We ran RPBE on Zr at the Σ3 (111)[1-10] symmetric tilt grain boundary in fcc Al (one solute atom per 0.83 nm²) (remark: only its sign in r2SCAN was checked against measurements; may depend on the cell's size) and found that its Rice-Wang change in cleavage work per impurity atom (negative when embrittling), impurity at its minimum-energy site on either cleaved surface is 0.22 eV. When Y on La's site next to a vacancy of O in hexagonal La2O3 [P-3m1] (in its lowest form at each charge) is calculated with DD-r²SCAN (remark: not checked against measurements), the (1+/0) level relative to the valence band maximum is 4.69 eV, the d(E<sub>T</sub> − E<sub>V</sub>)/dp, +1/0 level is 15 meV/GPa and the d[E<sub>C</sub> − ε(+1/0)]/dP is -12 meV/GPa. We ran optB88-vdW on rev-vdW-DF2 geometries on an ordered monolayer of the phosphonic acid C12H24F3O3P (R-PO(OH)2 → RPO3H* + ½ H2, R = 12,12,12-trifluorododecyl) on unmodified platinum (111) (surface density 3.75 molecules per nm², 1 in each cell) (remark: not checked against measurements; noisy by about 0.05 eV) and found that its work function of the surface without the monolayer is 6.00 eV. We ran HSE06 on nitrogen vacancy (V_N) in the vicinity of the HfO<sub>2</sub>/GaN(0001) interface (0.9 Å into the GaN from interface 2 (N-face (000-1) GaN against HfO<sub>2</sub>), site bonded to 3 Ga + 1 Hf) (remark: one site in one model; the defect moves or rebonds away from this site; includes a wider rearrangement of the stack; this method missed its lab check) and found that its effective correlation energy U (negative for negative-U behavior), charge state +2 is -0.10 eV and its effective correlation energy U (negative for negative-U behavior), charge state +1 is -0.11 eV. We ran HSE06 + transition-state theory with r²SCAN prefactors on interstitial H in amorphous In-Ga-Zn oxide (In:Ga:Zn = 5:1:3) (168-atom sample no. 4) (remark: a learned potential made the glass; the activation energy is too high, to judge by measurements) and found that its log₁₀(D / cm² s⁻¹) in charge state +1 at 100 °C is -17.0, its log₁₀(D / cm² s⁻¹) in charge state +1 at 200 °C is -14.1, its log₁₀(D / cm² s⁻¹) in charge state +1 at 300 °C is -12.2 and its log₁₀(D / cm² s⁻¹) in charge state +1 at 400 °C is -10.9. When a suspended 5-cation-layer-thick membrane cut parallel to the (011) plane of polar orthorhombic HfO<sub>2</sub> (Pmn2_1) (orientation indexed to a 3.4 × 5.1 × 3.8 Å cell, 1 HF taken up at each surface in every 43 Å² lateral cell, face naming from the as-cut polarization) is calculated with LDA on r²SCAN+rVV10 geometries (remark: not checked against measurements; the film left that phase as it relaxed, and what it became depends on the search; sensitive to the arrangement of H), the electron potential energy in vacuum outside the positive polar surface minus that outside the negative one is -0.07 eV. We ran PBEsol ΔSCF on r²SCAN+rVV10 geometries on a Hf atom (in a molecule with no bond to the surface; bonded to 3 N and 5 C) of intact adsorbed HfCp(NMe2)3 on Si(100)-(2×1):H,OH with one of each on every dimer and all OH along the same edge of the row (adsorbate coverage of 0.85 per nm²) (remark: not checked against measurements; the surface is metastable, as it has a lower form; less sure for a transition metal in a compound) and found that its core-level shift (CLS) of Hf 4f7/2 referenced to Hf with 3 N and 5 C bonded neighbors in the isolated HfCp(NMe2)3 molecule is 0.02 eV. When an oxygen interstitial (O<sub>i</sub>) in monoclinic Ga<sub>2</sub>O<sub>3</sub> (N↑ − N↓ equivalent to 0 μB at q = 0 and 1 μB at q = -1, higher-lying local minimum at q = 0) is calculated with r2SCAN (remark: one charge is never the lowest (negative U); such values missed their lab check), the relaxation energy in charge state 0, from the equilibrium geometry of charge state -1 is 2.12 eV. We ran HSE06 on r²SCAN geometries on an In atom (with a share of the trapped electrons; neighbours O at 2.10, 2.14 and 2.22 Å; nearest metal In at 2.98 Å; 3.08 Å from the defect) at interstitial H (charge -1; as a hydroxyl; nearest metals In at 2.6 Å, In at 2.6 Å, In at 2.6 Å, Ga at 2.7 Å and Zn at 2.9 Å) in amorphous multicomponent oxide with In, Ga and Zn cations in a mole ratio of 5:1:6 (remark: such values missed their lab check, which had only other elements; a learned potential made the glass; it may ionize in a larger cell; metals trap two of the electrons, and in HSE06 such forms are almost never as stable as charge +1; includes a lasting rearrangement of the glass; the sign means little, as η is near 1) and found that its QCC C_Q for In-115 is 241 MHz and its quadrupolar asymmetry parameter η<sub>Q</sub> is 0.87. We ran LAK on r²SCAN geometries on a Zn atom (bonded to 4 O at 1.92 to 1.97 Å) in a-InZnO (In:Zn = 1:2) (pristine, quenched model 5) (remark: such values missed their lab check; a learned potential made the glass) and found that its ⁶⁷Zn quadrupole coupling C_Q (eQV_zz/h) is -13.9 MHz. When nitrogen substituting for oxygen neighboring nitrogen substituting for oxygen (N<sub>O</sub>–N<sub>O</sub>) in rhombohedral perovskite LaAlO<sub>3</sub> (global-minimum configuration found for each charge state) is calculated with HSE06 (remark: rough, as the host's stress is far from linear; the supercell may bias an open shell's anisotropy; depends on the cell's size; it may have changed its form; not checked against measurements), the (+4/+3) charge transition level above the VBM at +1% strain under uniaxial stress along [100], most favorable defect orientation is 1.036 eV. When monolayer MoTe<sub>2</sub> with an adsorbed Pd_6 cluster (unreacted on the surface) is calculated with r²SCAN+rVV10 (remark: this method missed its lab check), the E(heaped or upright) − E(flat-lying) is 0.00 eV. We ran r2SCAN on diffusion of O along the (11-24)[1-100] symmetric tilt GB in hcp Ru (remark: this method missed its lab check) and found that its ΔE<sub>sub</sub> of O relative to the most stable O state there is 0.79 eV and its energy penalty for interstitial occupancy by O relative to its most stable state there is 0.00 eV. When solute Ge atoms in C1 Zr1 [Fm-3m, cubic] (rich limits from the elemental reference phases or the onset of spontaneous vacancy formation, neglecting secondary compound phases) is calculated with optB86b-vdW on r²SCAN geometries (remark: the same calculation in r2SCAN missed its lab check), the Zr-rich equilibrium activation enthalpy of diffusion via V_C, with its most stable site as the zero of energy is 2.96 eV and the activation energy for C-vacancy-mediated diffusion at equilibrium under C-rich conditions, referenced to the most stable site is 4.14 eV. We ran r2SCAN on a pair of substitutional iridium (replacing copper) and interstitial oxygen atoms in Cu [Fm-3m, cubic] (supercell of 108 sites, pair distance 2.08 Å, 4 shared host neighbours, O with 5 neighbouring Cu) (remark: not checked against measurements) and found that its E<sub>bind</sub> (> 0 attractive, < 0 repulsive) is -0.499 eV. When Si<sub>3</sub>Ge (P-4m2) with a substitutional Bi concentration of 3.8×10²⁰/cm³ (1.04% of Si lattice sites) (chemically ordered alloy, neutral supercell dopants, site coordinated by 2 Si + 2 Ge, host r2SCAN lattice constants, mm2 site symmetry, SOC neglected) is calculated with HSE06 on r²SCAN geometries (remark: this method missed its lab check; another form is close in energy, and other methods may prefer it), the m*<sub>opt</sub> ∥ c (undoped host, rigid bands, same n) is 0.350 mₑ and the optical effective mass perpendicular to the c axis (undoped host, rigid bands, same electron concentration) is 0.470 mₑ. We ran r²SCAN+rVV10 on rescaled r²SCAN geometries on the V_Ti–I complex in Si2 Ti1 [Cmcm, orthorhombic] (I coordinated by 10 Si and 3 Ti, one Si atom displaced from its own site onto the Ti sublattice) (remark: not checked against measurements; the lowest interstitial has a host atom off its site, which may take a high barrier to reach; the small cell strains the interstitial, raising its energy) and found that its binding energy of interstitial iodine to the vacancy excluding ZPE (positive for attraction) is 3.27 eV and its energy released when the vacancy captures an interstitial I atom (positive if exothermic, with r²SCAN zero-point correction) is 3.27 eV. When a ferroelectric Pca2_1 HfO<sub>2</sub>(001) film sandwiched between Mo(110) electrodes under short-circuit conditions (8 cation planes, bcc Mo electrodes strained to the film, abrupt interfaces, single domain, P relative to cubic fluorite, top interface with 1/2 O removed and 1/2 N added per outermost cation, P pointing toward the top interface) is calculated with TASK on r²SCAN+rVV10 geometries (remark: not checked against measurements), the out-of-plane electric field E<sub>z</sub> inside the film (negative if antiparallel to P) is -2.0 MV/cm. When an oxygen interstitial neighboring germanium substituting for aluminum (O<sub>i</sub>–Ge<sub>Al</sub>) in alpha-Al<sub>2</sub>O<sub>3</sub> [R-3c, rhombohedral] (charge 0, spin 1/2, about C1 symmetry, nucleus: O with 4 Al at 1.82 to 1.99 Å, 2.16 Å from the atom with the most spin) is calculated with r²SCAN on HSE06 geometries (remark: this charge is never the stable one), the ¹⁷O quadrupole coupling constant is 1.97 MHz and the ∫(ρ↑ − ρ↓) dV over the atom's Voronoi cell is 0.048 electrons. When Si–C bond cleavage of SiF<sub>3</sub>–CH<sub>2</sub>SiH<sub>3</sub>, a SiC/SiCO cluster model, by two HF in aqueous solution (extra explicit H2O: 3, etchant: 1 mol/L, preassociated, mechanism: associative) is calculated with ωB97M-V/SMD//B3LYP-D4 (remark: this method missed its lab check), the complexation free energy at 25 °C (reactant complex minus separated reactants) is 28.3 kJ mol⁻¹, the G<sub>rel</sub> of the Si–F bond-forming, H-transfer transition state TS1 (25 °C, zero at separated reactants) is 42.6 kJ mol⁻¹, the free energy ΔG of the reaction intermediate referenced to infinitely separated reactants (adduct, 25 °C) is 29.1 kJ mol⁻¹, the relative Gibbs free energy of transition state 2 vs. separated reactants, Si–F bond forming, Si–C bond breaking and H transfer, at 25 °C is 139.9 kJ mol⁻¹ and the Gibbs free energy of the product complex relative to the separated reactants at 25 °C is -84.7 kJ mol⁻¹. We ran r²SCAN+rVV10 on a single Co adatom on Mo(110) with 0.25 ML Cu substituted into the top layer (remark: functionals disagree on its spin; the added element's arrangement is assumed) and found that its exchange-reaction energy with a surface atom is -0.445 eV. We ran ωB97M-V/SMD//B3LYP-D4 on the aqueous oxidation of the Si-B bond of SiH2(OH)-BH3⁻ (a cluster model of boron-doped silicon) by H2O2 with F⁻ (one-step oxidation mechanism, with 3 additional explicit waters, etchant as a preformed complex at 1 M) (remark: this method missed its lab check; continuum solvation is poor at so high a charge) and found that its Gibbs free energy of activation ΔG‡ at 25 °C for the greatest climb from the reactants or any previously reached minimum is 133.2 kJ mol⁻¹ and its log10 of the Eyring rate constant per bond (s⁻¹) at 25 °C and 1 M preassociated etchant is -10.5. When C substituting for O, with H added, near the a-SiO<sub>2</sub>/a-InGaZnO<sub>4</sub> interface (at a depth of 2.2 Å in amorphous InGaZnO<sub>4</sub> from interface 2) is calculated with HISS (remark: one site in one model; includes a wider rearrangement of the stack; an unsure charge correction; not checked against measurements), the E<sub>bind</sub> of H (isolated-atom reference, positive = stable against loss of the atom), same charge +3 with and without the atom is 4.36 eV, the E<sub>bind</sub> of H (isolated-atom reference, positive = stable against loss of the atom), same charge +2 with and without the atom is 2.38 eV and the detachment energy of hydrogen as a free atom when the Fermi level lies at the conduction band edge of amorphous InGaZnO<sub>4</sub> is 2.72 eV. When HfO<sub>2</sub>:K (6.25 cat%) in the monoclinic P21/c phase with compensating V_O on 4.69% of sites (no applied stress, one SQS realization with cell contents Hf<sub>30</sub>K<sub>2</sub>O<sub>61</sub>) is calculated with HSE06 (remark: not checked against measurements), the theoretical electronic band gap (counting any defect levels) is 5.30 eV. When Si on Ga's site next to interstitial N in wurtzite GaN [P63mc] (in its lowest form at each charge) is calculated with HSE06 (remark: the pair may not be bound; not checked against measurements), the shift of the defect formation energy on -1.5% hydrostatic volume change, q = +2, Fermi level pinned at the valence band maximum is 167 meV, the shift of the defect formation energy on +1.5% hydrostatic volume change, q = +2, Fermi level pinned at the valence band maximum is -161 meV, the strain-induced shift in formation energy under -2% in-plane biaxial strain on (001), q = +2, E<sub>F</sub> = E<sub>VBM</sub> is 361 meV, the strain-induced shift in formation energy under +2% in-plane biaxial strain on (001), q = +2, E<sub>F</sub> = E<sub>VBM</sub> is -97 meV, the change in defect formation energy at -1% strain under uniaxial stress along [100] for charge state +2, most favorable orientation, Fermi level at the VBM is 106 meV and the change in defect formation energy at +1% strain under uniaxial stress along [100] for charge state +2, most favorable orientation, Fermi level at the VBM is -6 meV. We ran rev-vdW-DF2 on the band of the scissor of OH2 bonded to La (one mode per cell) at the reacting site after the step La-O-H* + Hf(NMe2)4 → La-O-Hf(NMe2)3* + HNMe2 (earlier: LaCp3 binds at O-H and loses Cp as CpH, then H2O replaces the grafted group's Cp with OH, releasing CpH (twice)) on α-cristobalite SiO2(101) with 4.9 single silanols per nm² (1.6 nm² cell) (remark: such values missed their lab check in r2SCAN+rVV10; other bonds also changed, which the equation doesn't show; the product may have lower forms) and found that its harm. freq. is 1562 cm⁻¹. When the aqueous cleavage of the Ti-O bond of Ti(OH)3-OTi(OH)3 (a cluster model of TiO2) by F⁻ (6 further explicit waters, etchant at 1 mol/L, a path on which the metal first binds the new group) is calculated with ωB97M-V/SMD//B3LYP-D4 (remark: this method missed its lab check; includes the metal's uptake of water; the metal may hold too few waters; forms with a further bridge, which can be much lower, were left out), the complexation free energy at 25 °C (reactant complex minus separated reactants) is -3.7 kJ mol⁻¹, the relative Gibbs energy of TS1 (Ti-F formation, 25 °C, separated reactants taken as zero) is 0.8 kJ mol⁻¹, the relative Gibbs energy ΔG of the intermediate (bond uncleaved, incoming non-water group bound to the metal, 25 °C, separated reactants as zero) is -27.3 kJ mol⁻¹, the ΔG‡(TS2) with respect to the separated reactants for Ti–O bond scission at 25 °C is 8.9 kJ mol⁻¹ and the Gibbs free energy of the product complex relative to the separated reactants at 25 °C is -3.1 kJ mol⁻¹. We ran r2SCAN on a Ga atom (bonded to 4 O; to 5 O without the defect; 2.38 Å from the defect) at an O vacancy holding one H (charge +1; as H on metal; the missing O was bonded to 1 In and 2 Ga; nearest metals Ga at 1.9 Å, In at 2.2 Å, Ga at 2.4 Å, Ga at 2.9 Å and Ga at 3.5 Å) in a-InGaO (In:Ga = 1:1) (remark: not checked against measurements; a learned potential made the glass; without the cell's charged background, about 0.2 eV higher per unit of positive charge; with the core hole its sign may differ) and found that its initial-state Ga 1s core-level shift (CLS) from the mean Ga binding energy in the defect-free film is 0.62 eV and its Ga 1s binding energy shift in the initial-state approximation, relative to the same atom without the defect is 0.52 eV. We ran rev-vdW-DF2//r²SCAN+rVV10 on the etch step *WBr4 + *Br → WBr5(g) (the W is an adatom, and takes Br from the terrace) on W(110) with 3.5 Br/nm² on the terrace (1.13 nm² surface cell) (remark: not checked against measurements; a higher saddle may lie on the way; a structure isn't fully relaxed; other bonds change too; the saddle may be that of another motion) and found that its ΔE‡ is 1.08 eV and its reverse reaction barrier with the products still adsorbed is 0.27 eV. We ran r²SCAN+rVV10 on a freestanding ZrO<sub>2</sub> membrane with (101) faces and 5 cation layers, derived from the tetragonal P42/nmc polymorph (planes indexed using lattice constants 3.6, 3.6, 5.2 Å, surface oxygen replaced by NH, 4 on each face of the 45 Å² cell) (remark: not checked against measurements; sensitive to the arrangement of H) and found that its mean nearest-neighbor cation–anion distance in cation layer 1 from the face with higher E<sub>vac</sub> is 2.146 Å, its mean nearest-neighbor cation–anion distance in cation layer 2 from the face with higher E<sub>vac</sub> is 2.154 Å, its mean nearest-neighbor cation–anion distance in cation layer 3 from the face with higher E<sub>vac</sub> is 2.141 Å, its mean nearest-neighbor cation–anion distance in cation layer 4 from the face with higher E<sub>vac</sub> is 2.154 Å and its mean nearest-neighbor cation–anion distance in cation layer 5 from the face with higher E<sub>vac</sub> is 2.145 Å. When an O vacancy near the amorphous SiO<sub>2</sub>/β-Ga<sub>2</sub>O<sub>3</sub>(-201) interface (6.1 Å from interface 1 on the β-Ga<sub>2</sub>O<sub>3</sub> side, 4-fold Ga-coordinated site) is calculated with HISS (remark: one site in one model; not converged with the cell's size; the same calculation in HSE06 missed its lab check), the (+2/0) charge transition level above the VBM of β-Ga<sub>2</sub>O<sub>3</sub> is 4.00 eV. We ran r2SCAN on W diffusion along the Σ3 (112)[1-10] symmetric tilt grain boundary in fcc Rh (remark: this method missed its lab check) and found that its activation energy for diffusion along [1-10] (including any defect formation energy) is 2.87 eV, its activation energy for diffusion along [11-1] (including any defect formation energy) is 2.91 eV, its minimum activation energy over directions, referenced to bulk diffusion is -1.31 eV and its lowest grain-boundary diffusion activation energy relative to bulk, including the segregation energy is -1.36 eV.